| Compound | Space group | Method | Result |
|---|---|---|---|
| NiTcF6 | R-3, rhombohedral | r2SCAN+U | FM stabilisation energy with both spin configurations on a common structure -27.4 meV per magnetic atom; change in the magnetic energy difference (antiparallel minus parallel) per 1% volume increase 1.68 meV per magnetic atom; relative volume excess of the ferromagnetic state over the antiparallel spin state 1.65 %; ratio of local moment magnitudes in the ferromagnetic state to those in the antiferromagnetic state 1.02; absolute value of the change in E(↑↓) − E(↑↑) for a volume expansion of 1% 1.68 meV per magnetic atom; absolute volumetric strain at which the two magnetic states would have equal energy 15.1 % |
| Sr2CrWO6 | I4/mmm | r2SCAN+U | FM stabilisation energy with both spin configurations on a common structure -95.6 meV per magnetic atom; change in the magnetic energy difference (antiparallel minus parallel) per 1% volume increase 3.84 meV per magnetic atom; ratio of local moment magnitudes in the ferromagnetic state to those in the antiferromagnetic state 1.03; relative volume excess of the ferromagnetic state over the antiparallel spin state 0.54 %; relative reduction in EFM − E_AFM at ΔV/V = +1% 4.0 %; energy difference EFM − E_AFM at the same geometry 96 meV per magnetic atom |
| Sc2Fe3Co | R-3m | r2SCAN | FM stabilisation energy with both spin configurations on a common structure 140.4 meV per magnetic atom; change in the magnetic energy difference (antiparallel minus parallel) per 1% volume increase 0.36 meV per magnetic atom; relative volume excess of the ferromagnetic state over the antiparallel spin state 0.32 %; ratio of local moment magnitudes in the ferromagnetic state to those in the antiferromagnetic state 1.15 |
| TiMnSb4 | I422, tetragonal | r2SCAN | FM stabilisation energy with both spin configurations on a common structure 100.0 meV per magnetic atom; change in the magnetic energy difference (antiparallel minus parallel) per 1% volume increase 0.98 meV per magnetic atom; relative volume excess of the ferromagnetic state over the antiparallel spin state 0.16 %; ratio of local moment magnitudes in the ferromagnetic state to those in the antiferromagnetic state 1.00 |
| ScMgMnCo3 | R3m, rhombohedral | r2SCAN | FM stabilisation energy with both spin configurations on a common structure 77.9 meV per magnetic atom; change in the magnetic energy difference (antiparallel minus parallel) per 1% volume increase -1.14 meV per magnetic atom; relative volume excess of the ferromagnetic state over the antiparallel spin state -0.78 %; ratio of local moment magnitudes in the ferromagnetic state to those in the antiferromagnetic state 1.05 |
| B31 MnP | - | r2SCAN | FM stabilisation energy with both spin configurations on a common structure -44.1 meV per magnetic atom; change in the magnetic energy difference (antiparallel minus parallel) per 1% volume increase -6.20 meV per magnetic atom; relative volume excess of the ferromagnetic state over the antiparallel spin state -3.30 %; ratio of local moment magnitudes in the ferromagnetic state to those in the antiferromagnetic state 0.84 |
| LiCrO2 | P3m1, trigonal | r2SCAN+U | FM stabilisation energy with both spin configurations on a common structure -30.8 meV per magnetic atom; change in the magnetic energy difference (antiparallel minus parallel) per 1% volume increase 2.93 meV per magnetic atom; relative volume excess of the ferromagnetic state over the antiparallel spin state 0.86 %; ratio of local moment magnitudes in the ferromagnetic state to those in the antiferromagnetic state 1.02; relative reduction in EFM − E_AFM at ΔV/V = +1% 9.5 %; energy difference EFM − E_AFM at the same geometry 31 meV per magnetic atom |
| ilmenite CoMnO3 | - | r2SCAN+U | FM stabilisation energy with both spin configurations on a common structure -55.9 meV per magnetic atom; change in the magnetic energy difference (antiparallel minus parallel) per 1% volume increase 3.80 meV per magnetic atom; relative volume excess of the ferromagnetic state over the antiparallel spin state 1.21 %; ratio of local moment magnitudes in the ferromagnetic state to those in the antiferromagnetic state 1.03; absolute value of the change in E(↑↓) − E(↑↑) for a volume expansion of 1% 3.80 meV per magnetic atom; absolute volumetric strain at which the two magnetic states would have equal energy 13.8 % |
| Fe2RhSi | R-3m, rhombohedral | r2SCAN | FM stabilisation energy with both spin configurations on a common structure 68.0 meV per magnetic atom; change in the magnetic energy difference (antiparallel minus parallel) per 1% volume increase -0.66 meV per magnetic atom; ratio of local moment magnitudes in the ferromagnetic state to those in the antiferromagnetic state 1.03; relative volume excess of the ferromagnetic state over the antiparallel spin state -0.21 % |
| double perovskite La2FeCrO6 | P2_1/c, monoclinic | r2SCAN+U | FM stabilisation energy with both spin configurations on a common structure -27.3 meV per magnetic atom; change in the magnetic energy difference (antiparallel minus parallel) per 1% volume increase 2.51 meV per magnetic atom; relative volume excess of the ferromagnetic state over the antiparallel spin state 0.37 %; ratio of local moment magnitudes in the ferromagnetic state to those in the antiferromagnetic state 1.03; absolute value of the change in E(↑↓) − E(↑↑) for a volume expansion of 1% 2.51 meV per magnetic atom; absolute volumetric strain at which the two magnetic states would have equal energy 9.6 % |
| LiVF3 | R3c, rhombohedral | r2SCAN+U | FM stabilisation energy with both spin configurations on a common structure 1.2 meV per magnetic atom; change in the magnetic energy difference (antiparallel minus parallel) per 1% volume increase -0.01 meV per magnetic atom; relative volume excess of the ferromagnetic state over the antiparallel spin state 0.00 %; ratio of local moment magnitudes in the ferromagnetic state to those in the antiferromagnetic state 1.00 |
| Mg3MnNi2 | Fd-3m, cubic | r2SCAN | FM stabilisation energy with both spin configurations on a common structure 11.8 meV per magnetic atom; change in the magnetic energy difference (antiparallel minus parallel) per 1% volume increase -0.27 meV per magnetic atom; relative volume excess of the ferromagnetic state over the antiparallel spin state -0.06 %; ratio of local moment magnitudes in the ferromagnetic state to those in the antiferromagnetic state 1.07 |
| calcite-type VBO3 | - | r2SCAN+U | FM stabilisation energy with both spin configurations on a common structure 7.2 meV per magnetic atom; change in the magnetic energy difference (antiparallel minus parallel) per 1% volume increase -0.11 meV per magnetic atom; relative volume excess of the ferromagnetic state over the antiparallel spin state -0.02 %; ratio of local moment magnitudes in the ferromagnetic state to those in the antiferromagnetic state 1.01 |
| MnPdF6 | Fm-3m, cubic | r2SCAN+U | FM stabilisation energy with both spin configurations on a common structure 72.6 meV per magnetic atom; change in the magnetic energy difference (antiparallel minus parallel) per 1% volume increase -2.61 meV per magnetic atom; relative volume excess of the ferromagnetic state over the antiparallel spin state -0.75 %; ratio of local moment magnitudes in the ferromagnetic state to those in the antiferromagnetic state 1.03 |
| Rb2FeCrF6 | I4/mmm, tetragonal | r2SCAN+U | FM stabilisation energy with both spin configurations on a common structure -12.7 meV per magnetic atom; change in the magnetic energy difference (antiparallel minus parallel) per 1% volume increase 0.97 meV per magnetic atom; relative volume excess of the ferromagnetic state over the antiparallel spin state 0.37 %; ratio of local moment magnitudes in the ferromagnetic state to those in the antiferromagnetic state 1.00; relative reduction in EFM − E_AFM at ΔV/V = +1% 7.6 %; energy difference EFM − E_AFM at the same geometry 13 meV per magnetic atom |
| tetragonal Heusler Rh2FeSn | - | r2SCAN | FM stabilisation energy with both spin configurations on a common structure 133.7 meV per magnetic atom; change in the magnetic energy difference (antiparallel minus parallel) per 1% volume increase -0.65 meV per magnetic atom; relative volume excess of the ferromagnetic state over the antiparallel spin state -0.09 %; ratio of local moment magnitudes in the ferromagnetic state to those in the antiferromagnetic state 1.25 |
| V3O4 | I41md | r2SCAN+U | FM stabilisation energy with both spin configurations on a common structure -73.5 meV per magnetic atom; change in the magnetic energy difference (antiparallel minus parallel) per 1% volume increase 3.48 meV per magnetic atom; relative volume excess of the ferromagnetic state over the antiparallel spin state 1.09 %; ratio of local moment magnitudes in the ferromagnetic state to those in the antiferromagnetic state 1.05 |